First-principles data

* Ca<sub>3</sub>Ga<sub>2</sub>Mg<sub>3</sub> [P-62m, No. 189]: HSE (remark: doubtful: it includes the strain energy of another functional's geometry) formation enthalpy -0.20 eV atom⁻¹
* C<sub>2</sub>P<sub>4</sub>Si [Pn-3m, No. 224]: r2SCAN+SOC formation enthalpy 1.54 eV atom⁻¹
* TiWS3Se [P3m1]: GGA-PBEsol (remark: doubtful: it includes the strain energy of another functional's geometry) formation enthalpy -0.98 eV atom⁻¹
* CGe<sub>3</sub>Si<sub>2</sub> [I-4m2, No. 119]: r²SCAN formation enthalpy 0.38 eV atom⁻¹